formula	space group	system	method	remark	result
wurtzite AlN	P6<sub>3</sub>mc	S<sub>N</sub>-Be<sub>Al</sub> pair, charge +1, spin 1/2, about Cs symmetry, nucleus: Al with 4 N at 1.87 to 1.90 Å, 1.9 Å from the atom with the most spin, mean of 2 alike	r2SCAN on HSE06 geometries	-	²⁷Al quadrupolar coupling constant 4.65 MHz; Voronoi atomic spin population ρ -0.003 electrons
C on O's site with added H near the interface of amorphous HfO2 on amorphous In2O3	-	2.3 Å into the amorphous In2O3 from interface 1	HISS	one site in one model; includes a wider rearrangement of the stack; an unsure charge correction; the passivant doesn't stay bonded at the defect; its depth differs with its charge; not checked against measurements	DFT reaction energy of passivation against H<sub>2</sub> molecules, E<sub>F</sub> at mid-gap in amorphous In<sub>2</sub>O<sub>3</sub> (negative values exothermic) -1.77 eV
interstitial O atom near the interface of a HfO<sub>2</sub> layer on Si(001)	-	0.9 Å into the amorphous HfO2 from interface 2, the lower (001) face of Si against HfO2, bonded to 1 Hf + 1 Si at charge 0, bonded to 1 Hf + 1 Si at charge -2	HSE06 hybrid DFT	one site in one model; one charge is only metastable; its rebonding leaves an atom further out short of a bond; the defect moves or rebonds away from this site; this method missed its lab check	ε(0/-1) − E<sub>VBM</sub>, Si 3.29 eV; (0/-1) charge transition level below the CBM of Si -2.16 eV; (0/-1) charge transition level above the a-HfO<sub>2</sub> VBM 6.13 eV; E<sub>CBM</sub>(a-HfO<sub>2</sub>) − ε(0/-1) -0.57 eV
initially clean monoclinic WO<sub>3</sub>(001) with 0.9 HCl per nm² adsorbed	-	simulation cell with a 1.08 nm² cross-section parallel to the surface	HSE06//r2SCAN+rVV10	-	shift of the vacuum level from the unmodified surface, relative to the potential deep in the slab 0.20 eV
hydroxylated MgO(111), with 13.1 bridging OH per nm²	-	reaction O-H* + ZnEt2 → O-ZnEt* + C2H6 (first ligand exchange), calculated in a cell of 0.91 square nanometers	transition-state theory on HSE06-D3(BJ)//r2SCAN+rVV10	r2SCAN+rVV10 missed its lab check on barriers	log10 of the first-order rate constant in s⁻¹ for barrier crossing from the adsorbed state at 100 °C 4.3; log10 of the first-order rate constant in s⁻¹ for barrier crossing from the adsorbed state at 200 °C 6.1; log10 of the first-order rate constant in s⁻¹ for barrier crossing from the adsorbed state at 300 °C 7.2; log10 of the first-order rate constant in s⁻¹ for barrier crossing from the adsorbed state at 400 °C 8.0
uncovered (111) face of aluminum	-	Si atom (in SiH2; bonded to 2 H, and to 2 Al of the surface) of the adsorbed product of the step SiH3* → SiH2* + H* (earlier: SiH4 dissociates at its bond to H), adsorbed at a surface density of 0.91 × 10¹⁴ per cm²	r2SCAN+rVV10	the product may have lower forms	d_Si-H 1.50 Å; length of the shortest bond from silicon to surface aluminum 2.46 Å; maximum bond length r<sub>max</sub>(Si–Al_surf) 2.47 Å; z coordinate relative to the highest non-hydrogen atom of the slab without adsorbate 2.1 Å
HfO<sub>2</sub> (amorphous, 6.7 surface F per nm²)	-	N atom (bonded to N) of intact adsorbed N2O, adsorbed at a surface density of 0.84 × 10¹⁴ per cm²	PBEsol ΔSCF on r2SCAN+rVV10 geometries	its lab check passed, but had no case like this; one small patch, and a learned potential made the glass; the surface is metastable, as it has a lower form; less sure, as electrons probably drifted into a level that the hole pulls down	E<sub>B</sub>(N 1s) (adsorbate-free surface E<sub>vac</sub> = 0, calibrated to one experimental line) 408.01 eV
HfO<sub>2</sub> (polar orthorhombic, Pca2_1) with Ca on 3.12% of cation sites and O-site vacancies of which 1.56% of O sites are compensating and 3.12% uncompensated	-	zero external stress, single Hf<sub>31</sub>CaO<sub>61</sub> SQS cell, concerted ferroelectric switching via tetragonal geometry	r2SCAN meta-GGA	the same calculation in r2SCAN+rVV10 missed its lab check; probably an upper bound; real films switch at far lower fields	intrinsic coercive field from the maximum slope of the switching path, forward 15.2 MV/cm; backward intrinsic coercive field (maximum-slope estimate from the switching path) 12.9 MV/cm
hydroxylated h-La<sub>2</sub>O<sub>3</sub>(0001) with 10.0 OH nm⁻²	-	C atom (in CH3Al; bonded to 3 H and Al) of the adsorbed product of the step O-H* + O-AlMe2* → (O)2AlMe* + CH4 (earlier: AlMe3 monomer binds at O-H and loses Me as CH4), adsorbed at a surface density of 0.83 × 10¹⁴ per cm²	r2SCAN on r2SCAN+rVV10 geometries	one of several forms of this termination; the surface is metastable, as it has a lower form; the product may have lower forms	ground-state QTAIM charge of C -0.70 e
a-SiO<sub>2</sub> between two W(110) contacts (1.8 extra O/nm²)	-	O atom (bonded to 2 Si at 1.63 Å and 1 La at 2.71 Å; bonded to the added La; 4.5 Å into the amorphous SiO2 from the electrode's outer plane) at La on Si's site (3.0 Å into the amorphous SiO2 from the electrode's outer plane) in a stack	PBEsol ΔSCF on r2SCAN geometries	atoms' shifts narrowly missed their lab check; one small model of the interface; the stack has a lower, rebuilt form; includes a wider rearrangement of the stack; atoms move off their sites; the shift's zero is unsure by a few tenths of an eV	ΔBE(O 1s) vs. the defect-free a-SiO<sub>2</sub> average at 3–5.5 Å from the metal 0.85 eV; initial-state binding-energy shift ΔE<sub>init</sub> of O 1s w.r.t. the site average in pristine a-SiO<sub>2</sub> at a distance of 3 to 5.5 Å from the metal 0.85 eV; O 1s core-level shift due to final-state effects, taking as reference the mean line 3 to 5.5 Å from the metal in the defect-free amorphous SiO<sub>2</sub> layer 0.00 eV
amorphous indium gallium oxide with an atomic In:Ga ratio of 1:1	-	In atom (bonded to 4 O; to 5 O without the defect; 2.44 Å from the defect) at an O vacancy holding one H (charge +1; as H on metal; the missing O was bonded to 1 In and 2 Ga; nearest metals Ga at 1.9 Å, Ga at 1.9 Å, In at 2.4 Å, In at 3.4 Å and Ga at 3.5 Å)	r2SCAN meta-GGA	not checked against measurements; a learned potential made the glass; without the cell's charged background, about 0.2 eV higher per unit of positive charge; with the core hole its sign may differ	initial-state In 1s core-level shift (CLS) from the mean In binding energy in the defect-free film 0.35 eV; initial-state chemical shift of the In 1s XPS binding energy from the same atom's defect-free value 0.57 eV
GaN(10-10) with 1 ML of NH<sub>2</sub> on Ga and 1 ML of H on N (1 ML = one per top-layer atom of that element)	-	surface N atom (bonded to 3 H and Ga; donating an H bond to Br, donating an H bond to N; 0.1 Å above the adsorbate-free surface's top heavy atom) beside reacted HBr (split into Br (with no bond to the surface) and H (on N)), adsorbed at a surface density of 1.01 × 10¹⁴ per cm²	r2SCAN+rVV10	other products may be lower	shortest N–H bond 1.02 Å; max. N-H bond distance 1.05 Å; d_N-Ga 1.98 Å; H···acceptor distance of the hydrogen bond donated to N 1.87 Å; H···acceptor distance of the hydrogen bond donated to Br 2.24 Å
amorphous silicon oxycarbide with 9% C and no H (modelled as Si42C10O64)	-	reaction Si-C + HBr → Si-Br + H-C of one molecule with one Si-C bond, at one 1.88 Å bond picked for a low transition state, with the attacked Si bonded to 2 O and 2 C, and the leaving C to 4 Si at angles of 87°, 109° and 139° to the bond	r2SCAN+rVV10	barely checked against measurements; the glass is a bond-switching model; probably about 0.2 eV too low, to judge by coupled cluster on molecules	E(TS) − E(free molecule) − E(empty glass) 1.32 eV; activation energy E<sub>a</sub> from the lowest-energy pre-reaction state at the bond 1.76 eV
gas-phase reaction Hf(CH3O)3Cp + Si(OH)2(OSiH3)2 → Hf(OSi(OH)(OSiH3)2)(CH3O)2Cp + CH3OH	-	second reactant: a molecular model of a geminal silanol; surface modeled: silica	ωB97M-V//ωB97X-D3(BJ)	not checked against measurements	ΔG<sub>r</sub> at 1 bar and 100 °C -19.8 kJ mol⁻¹; ΔG<sub>r</sub> at 1 bar and 200 °C -15.1 kJ mol⁻¹; ΔG<sub>r</sub> at 1 bar and 300 °C -10.3 kJ mol⁻¹; ΔG<sub>r</sub> at 1 bar and 400 °C -5.5 kJ mol⁻¹
amorphous In-Ga-Zn-O (In:Ga:Zn = 3:2:1)	-	O atom (bonded to 1 Ga and 2 Zn at 1.80 to 1.95 Å), defect-free, melt-quenched sample 8	HSE06 on r2SCAN geometries	such values missed their lab check; a learned potential made the glass	electric quadrupole coupling constant C_Q of the O-17 nucleus 3.89 MHz
freestanding (111)-oriented monoclinic ZrO<sub>2</sub> (P21/c) thin film with a thickness of 6 cation layers	-	unpassivated slab, 1 Si in place of Zr per 49 Å² in-plane cell, dopants in the surface cation plane	one-shot HSE06 on r2SCAN+rVV10 orbitals and geometries	not checked against measurements	energy to dissolve Si, consuming low cristobalite and producing monoclinic ZrO<sub>2</sub> 0.543 eV per Si
the aqueous equilibrium [Ru(C2H7NO)(H2O)4]²⁺ + C2H7NO ⇌ [Ru(C2H7NO)2(H2O)2]²⁺ + 2 H2O	-	ligand, in any protonation state: ethanolamine	ωB97M-V/SMD//B3LYP-D4 with 12 explicit outer waters	this method missed its lab check; the method's mean absolute error on like measurements is 2.5 log units	log10 of the complex formation constant at 25 °C 10.0; ΔG° of reaction at 25 °C -57.3 kJ mol⁻¹
ZnO (P63mc) with Ge on 2.08% of the Zn sites (8.8×10²⁰ cm⁻³)	-	periodic array of neutral dopants, at the undoped r2SCAN lattice, site symmetry 3m, no spin-orbit coupling	TASK on r2SCAN geometries	not checked against measurements	dopant scattering strength for electrons 1.05 eV from the band edge at scattering vector 0.60 Å⁻¹, as rms matrix element times cell volume 130 eV Å³
product complex for the gas-phase ligand-exchange reaction WCl<sub>5</sub> + Al(C<sub>2</sub>H<sub>5</sub>)<sub>3</sub> → W(C<sub>2</sub>H<sub>5</sub>)Cl<sub>4</sub> + Al(C<sub>2</sub>H<sub>5</sub>)<sub>2</sub>Cl	-	multiplicity: doublet	ωB97X-D3(BJ)	-	net spin population on the first reactant fragment 1.01
amorphous SiO<sub>2</sub> surface bearing 4.1 OH groups per nm²	-	reaction O-H* + O-PCl2* → (O)2PCl* + HCl (later ligand exchange; following O-H* + PCl3 → O-PCl2* + HCl; the grafted P is bonded to one O of the surface), cell cross-section 1.45 nm² parallel to the surface	r2SCAN+rVV10	one patch of a glass that a learned potential made	TS distance between the H and Cl atoms that become bonded 2.27 Å; TS distance between the P and O atoms that become bonded 2.21 Å; TS distance between the H and O atoms that become bonded 1.63 Å; TS bond length of the shorter of the two O–H bonds that are cleaved 0.98 Å; R(O-H) in the transition-state geometry, longer of the two bonds broken 1.00 Å; TS bond length of the P–Cl bond that is cleaved 2.50 Å
gaseous PdMe2(PMe3)	-	name: dimethyl(trimethylphosphine)palladium	binary-encounter-Bethe (BEB) theory on Hartree-Fock orbitals with an ωB97M-V threshold	not checked against measurements	total electron-impact ionization cross section Q<sub>ion</sub>(50 eV) 23.0 Å²; total electron-impact ionization cross section Q<sub>ion</sub>(70 eV) 24.2 Å²; total electron-impact ionization cross section Q<sub>ion</sub>(100 eV) 23.6 Å²; total electron-impact ionization cross section Q<sub>ion</sub>(200 eV) 18.8 Å²; total electron-impact ionization cross section Q<sub>ion</sub>(500 eV) 11.1 Å²; total electron-impact ionization cross section Q<sub>ion</sub>(1000 eV) 6.72 Å²
Ru(cymene)(chd) adsorbed on Ru(10-15) precovered with 11.8 H per nm²	-	1.69 nm² cell, chd: 1,3-cyclohexadiene, cymene: p-cymene	optB88-vdW//rev-vdW-DF2	the same calculation in rev-vdW-DF2 missed its lab check on clean surfaces; an adsorbate's ring lies on the surface, and has nearly left its metal; an adsorbed state may be short-lived; it may split as it lands	adsorption energy E<sub>ads</sub> (negative = bound) -3.18 eV; adsorption energy relative to that on the clean surface (positive = destabilized) 2.32 eV
amorphous SiCN:H with a hydrogen content of 21 at.% (simulation cell Si<sub>46</sub>N<sub>32</sub>C<sub>26</sub>H<sub>28</sub>)	-	reaction Si-C + H2 → Si-H + H-C of one molecule with one Si-C bond, reaction at one 1.9 Å bond selected for a low product state, where the attacked Si has 2 N and 2 C ligands and the departing C binds 3 Si at 110° and 117° to that bond	rev-vdW-DF2 on r2SCAN+rVV10 geometries	barely checked against measurements; the glass is a bond-switching model; other bonds change too; this glass's gap and easiest reactions may be those of defects; probably about 0.2 eV too low, to judge by coupled cluster on molecules	E(TS) − E(free molecule) − E(empty glass) 2.42 eV; activation energy E<sub>a</sub> from the lowest-energy pre-reaction state at the bond 1.63 eV
NF<sub>3</sub> at the mono-Cl-terminated Si(111) surface, one Cl per topmost Si	-	molecularly adsorbed at 0.87 per nm²	r2SCAN+rVV10	-	minimum non-bonding separation of adsorbate F from surface Cl 3.36 Å; largest change in F–N bond distance upon adsorption 0.001 Å
amorphous indium gallium oxide with an atomic In:Ga ratio of 3:1	-	In atom (bonded to 5 O; 3.46 Å from the defect) at an O vacancy holding one H (charge +1; as H on metal; the missing O was bonded to 4 In; nearest metals In at 2.2 Å, In at 2.4 Å, In at 2.6 Å, In at 2.7 Å and Ga at 2.9 Å)	r2SCAN meta-GGA	such values missed their lab check, which had only other elements; a learned potential made the glass	¹¹⁵In quadrupolar coupling constant C_Q -133 MHz; electric-field-gradient (EFG) asymmetry η 0.15
amorphous In-Ga-Zn-O (In:Ga:Zn = 3:1:1)	-	O atom (of a hydroxyl; neighbours Ga at 1.99 Å (which has 6 O), In at 2.21 Å (5 O), In at 2.51 Å (6 O); H at 0.982 Å; 0.98 Å from the defect) at interstitial H (charge +1; as a hydroxyl; nearest metals Ga at 2.4 Å, In at 2.6 Å, In at 2.7 Å, Zn at 2.8 Å and In at 3.0 Å)	r2SCAN with half a core hole	such values missed their lab check; a learned potential made the glass	shift in the O K-edge absorption threshold with respect to the same atom without the defect 1.89 eV; O K-edge absorption centroid shift relative to the same atom without the defect 1.28 eV
Co(CO)<sub>2</sub>(NO)* → Co(CO)(NO)* + CO* on Co/Si-terminated CoSi<sub>2</sub>(110)	-	-	harmonic transition-state theory on RPBE//rev-vdW-DF2	the saddle has no imaginary mode on a rigid slab	log₁₀ of the forward rate constant k<sub>f</sub> (s⁻¹) at 200 °C 12.3; log₁₀ of the forward rate constant k<sub>f</sub> (s⁻¹) at 300 °C 12.3; log₁₀ of the forward rate constant k<sub>f</sub> (s⁻¹) at 400 °C 12.3; log₁₀(k_−1/s⁻¹), reverse step, per site with θ = 1 for each reacting adsorbate, T = 300 °C 7.0
shorted metal-ferroelectric-metal structure of Pca2_1 ZrO<sub>2</sub>(111) with Ru(0001) as top and bottom electrodes	-	6 cation planes thick, hcp Ru strained to fit the film, abrupt single-domain model, polarization counted from cubic fluorite, polarized from bottom to top, with one O vacancy just under cation plane 3 from the bottom (by its place in the cubic fluorite), on a site that is fourfold in the bulk, one per 46 Å², neutral cell	r2SCAN+rVV10	not checked against measurements	distance between the vacant site and its nearest Zr neighbour in the relaxed structure 2.14 Å; distance between the vacant site and its nearest O neighbour in the relaxed structure 2.42 Å
gaseous SiMe2(OEt)2	-	name: diethoxydimethylsilane	G0W0@ωB97X-D3(BJ)//ωB97X-D3(BJ)	-	negative of the energy of occupied level 7 relative to vacuum, counted from the highest, degenerate levels grouped 13.4 eV; negative of the energy of occupied level 8 relative to vacuum, counted from the highest, degenerate levels grouped 13.8 eV; negative of the energy of occupied level 9 relative to vacuum, counted from the highest, degenerate levels grouped 14.2 eV; negative of the energy of occupied level 10 relative to vacuum, counted from the highest, degenerate levels grouped 14.5 eV; negative of the energy of occupied level 11 relative to vacuum, counted from the highest, degenerate levels grouped 14.8 eV; negative of the energy of occupied level 12 relative to vacuum, counted from the highest, degenerate levels grouped 15.9 eV
HfSiO4	I41/amd	P on Si's site next to Ti on Hf's site, charge -2, spin 1/2, about C1 symmetry, nucleus: P with 3 O at 1.56 to 1.59 Å and 1 Si at 2.30 Å, part of the defect, 2.95 Å from the atom with the most spin	DD-PBE0 on HSE06 geometries	-	Voronoi atomic spin population ρ 0.000 electrons
MoSi<sub>2</sub>	I4/mmm	Cr<sub>i</sub> diffusion	r2SCAN meta-GGA	-	Bader charge of Cr in the lowest-energy configuration -0.59 e; magnetic moment of Cr in the lowest-energy state 0 Bohr magnetons; relaxation volume in the lowest-energy state 20.9 Å^3; nearest chromium-silicon separation in the lowest-energy state 2.14 Å; nearest chromium-molybdenum separation in the lowest-energy state 2.31 Å
rutile TiO2 with 1 S for O in 16 formula units	-	stress-free, space group Fmm2, the ideal rutile cell's axes a ≤ b	DFT-LDA	the same calculation in r2SCAN+rVV10 missed its lab check; the rutile cell can't hold a distortion that may lower it; the cell is polar, so this may be a frozen ferroelectric's response; undoped rutile TiO2 comes out much too soft	soft-mode frequency ω<sub>s</sub> in the a direction 39 cm^-1; soft-mode frequency along the b axis 39 cm^-1; soft TO mode frequency for E ∥ c 49 cm^-1; fractional soft-mode contribution to ε<sub>ion</sub> along a 0.51; soft-mode fraction of the ionic dielectric tensor component ε<sub>ion</sub>,bb 0.51; relative weight of the soft mode in the phonon part of the permittivity (E ∥ c) 0.66